Computed values

When Ca2AlTiSi2O9F (P-1) is calculated with r²SCAN with spin–orbit coupling, the valence-band spin splitting is 0.00 meV, the k-linear spin-splitting coefficient of the valence band is 0.00 eV Å, the conduction-electron spin splitting is 0.00 meV and the CB spin-splitting coefficient α is 0.00 eV Å.

When C16H32In2N4 (P-1) is calculated with r²SCAN with spin–orbit coupling, the valence-band spin splitting is 0.00 meV, the k-linear spin-splitting coefficient of the valence band is 0.00 eV Å, the conduction-electron spin splitting is 0.00 meV and the CB spin-splitting coefficient α is 0.00 eV Å.

We ran r²SCAN with spin–orbit coupling on Sb2O2(CO3) (Cm) and found that its valence-band spin splitting is 18 meV, its conduction-electron spin splitting is 26 meV and its CB spin-splitting coefficient α is 0.31 eV Å.

We ran r²SCAN with spin–orbit coupling on NaLi2TlBr6 (R3) and found that its valence-band spin splitting is 46 meV, its conduction-electron spin splitting is 0.00 meV and its CB spin-splitting coefficient α is 0.09 eV Å.

When wattersite Hg5CrO6 is calculated with r²SCAN with spin–orbit coupling, the valence-band spin splitting is 0.00 meV, the k-linear spin-splitting coefficient of the valence band is 0.00 eV Å, the conduction-electron spin splitting is 0.00 meV and the CB spin-splitting coefficient α is 0.00 eV Å.

When C4H10CuIN2 (C2/m) is calculated with r²SCAN with spin–orbit coupling, the valence-band spin splitting is 0.00 meV, the k-linear spin-splitting coefficient of the valence band is 0.00 eV Å, the conduction-electron spin splitting is 0.00 meV and the CB spin-splitting coefficient α is 0.00 eV Å.

We ran r²SCAN with spin–orbit coupling on AgWAsO6 (P-31c) and found that its valence-band spin splitting is 0.00 meV, its k-linear spin-splitting coefficient of the valence band is 0.00 eV Å, its conduction-electron spin splitting is 0.00 meV and its CB spin-splitting coefficient α is 0.00 eV Å.

When β-NaAlO2 is calculated with r²SCAN with spin–orbit coupling, the valence-band spin splitting is 0.00 meV and the conduction-electron spin splitting is 0.00 meV.

We ran r²SCAN with spin–orbit coupling on Fr2NbOCl5 (I4mm) and found that its valence-band spin splitting is 0.00 meV and its conduction-electron spin splitting is 0.00 meV.

When YAuOTe (Cmme) is calculated with r²SCAN with spin–orbit coupling, the valence-band spin splitting is 0.00 meV, the k-linear spin-splitting coefficient of the valence band is 0.00 eV Å, the conduction-electron spin splitting is 0.00 meV and the CB spin-splitting coefficient α is 0.00 eV Å.

We ran r²SCAN with spin–orbit coupling on CaMgSi (Pnma) and found that its valence-band spin splitting is 0.00 meV, its k-linear spin-splitting coefficient of the valence band is 0.00 eV Å, its conduction-electron spin splitting is 0.00 meV and its CB spin-splitting coefficient α is 0.00 eV Å.

When BiAuO2 (P21/m) is calculated with r²SCAN with spin–orbit coupling, the valence-band spin splitting is 0.00 meV, the k-linear spin-splitting coefficient of the valence band is 0.00 eV Å, the conduction-electron spin splitting is 0.00 meV and the CB spin-splitting coefficient α is 0.00 eV Å.

We ran r²SCAN with spin–orbit coupling on MgGaAlTe2Se2 (C2) and found that its valence-band spin splitting is 0.00 meV, its k-linear spin-splitting coefficient of the valence band is 0.11 eV Å, its conduction-electron spin splitting is 0.00 meV and its CB spin-splitting coefficient α is 0.18 eV Å.

When Li3ReH8 (I-42m) is calculated with r²SCAN with spin–orbit coupling, the valence-band spin splitting is 0.00 meV and the conduction-electron spin splitting is 38 meV.

When Li4HI5 (Cm) is calculated with r²SCAN with spin–orbit coupling, the valence-band spin splitting is 0.00 meV, the k-linear spin-splitting coefficient of the valence band is 0.06 eV Å, the conduction-electron spin splitting is 10 meV and the CB spin-splitting coefficient α is 0.17 eV Å.

When Na2LaInF8 (Pmmm) is calculated with r²SCAN with spin–orbit coupling, the valence-band spin splitting is 0.00 meV, the k-linear spin-splitting coefficient of the valence band is 0.00 eV Å, the conduction-electron spin splitting is 0.00 meV and the CB spin-splitting coefficient α is 0.00 eV Å.

We ran r²SCAN with spin–orbit coupling on RaPa2N4 (Fd-3m) and found that its valence-band spin splitting is 0.00 meV, its k-linear spin-splitting coefficient of the valence band is 0.00 eV Å, its conduction-electron spin splitting is 0.00 meV and its CB spin-splitting coefficient α is 0.00 eV Å.

We ran r²SCAN with spin–orbit coupling on NaBr·H2O (Pmma) and found that its valence-band spin splitting is 0.00 meV, its k-linear spin-splitting coefficient of the valence band is 0.00 eV Å, its conduction-electron spin splitting is 0.00 meV and its CB spin-splitting coefficient α is 0.00 eV Å.

When Ba4YSbO8 (Cmmm) is calculated with r²SCAN with spin–orbit coupling, the valence-band spin splitting is 0.00 meV, the k-linear spin-splitting coefficient of the valence band is 0.00 eV Å, the conduction-electron spin splitting is 0.00 meV and the CB spin-splitting coefficient α is 0.00 eV Å.

We ran r²SCAN with spin–orbit coupling on PdBrF (R-3m) and found that its valence-band spin splitting is 0.00 meV, its k-linear spin-splitting coefficient of the valence band is 0.00 eV Å, its conduction-electron spin splitting is 0.00 meV and its CB spin-splitting coefficient α is 0.00 eV Å.

We ran r²SCAN with spin–orbit coupling on Cd2ScTaO6 (P21/c) and found that its valence-band spin splitting is 0.00 meV, its k-linear spin-splitting coefficient of the valence band is 0.00 eV Å, its conduction-electron spin splitting is 0.00 meV and its CB spin-splitting coefficient α is 0.00 eV Å.

When BaWO4 (P21/m) is calculated with r²SCAN with spin–orbit coupling, the valence-band spin splitting is 0.00 meV, the k-linear spin-splitting coefficient of the valence band is 0.00 eV Å, the conduction-electron spin splitting is 0.00 meV and the CB spin-splitting coefficient α is 0.00 eV Å.

When CsPd2S3 (R-3m) is calculated with r²SCAN with spin–orbit coupling, the valence-band spin splitting is 0.00 meV, the k-linear spin-splitting coefficient of the valence band is 0.00 eV Å, the conduction-electron spin splitting is 0.00 meV and the CB spin-splitting coefficient α is 0.00 eV Å.

When W2MoS6 (P-6m2) is calculated with r²SCAN with spin–orbit coupling, the valence-band spin splitting is 0.00 meV and the conduction-electron spin splitting is 3 meV.

When RbBaBiO4 (I4mm) is calculated with r²SCAN with spin–orbit coupling, the valence-band spin splitting is 3 meV and the conduction-electron spin splitting is 0.00 meV.

We ran r²SCAN with spin–orbit coupling on BaGa2Te4 (I422) and found that its valence-band spin splitting is 0.00 meV, its k-linear spin-splitting coefficient of the valence band is 0.08 eV Å and its conduction-electron spin splitting is 0.00 meV.

When Ba2InSbTe5 (Cmc21) is calculated with r²SCAN with spin–orbit coupling, the valence-band spin splitting is 58 meV, the conduction-electron spin splitting is 20 meV and the CB spin-splitting coefficient α is 0.71 eV Å.

When Rb2BeGeO4 (Fddd) is calculated with r²SCAN with spin–orbit coupling, the valence-band spin splitting is 0.00 meV, the k-linear spin-splitting coefficient of the valence band is 0.00 eV Å, the conduction-electron spin splitting is 0.00 meV and the CB spin-splitting coefficient α is 0.00 eV Å.

We ran r²SCAN with spin–orbit coupling on RbNa2LaCl6 (R3) and found that its valence-band spin splitting is 16 meV and its conduction-electron spin splitting is 4 meV.

When CuPt2S4 (P2/m) is calculated with r²SCAN with spin–orbit coupling, the valence-band spin splitting is 0.00 meV, the k-linear spin-splitting coefficient of the valence band is 0.00 eV Å, the conduction-electron spin splitting is 0.00 meV and the CB spin-splitting coefficient α is 0.00 eV Å.

When C12H8BrFO (Cc) is calculated with r²SCAN with spin–orbit coupling, the valence-band spin splitting is 0.00 meV and the conduction-electron spin splitting is 0.00 meV.

When Zn3BeO4 (I-42m) is calculated with r²SCAN with spin–orbit coupling, the valence-band spin splitting is 0.00 meV and the conduction-electron spin splitting is 0.00 meV.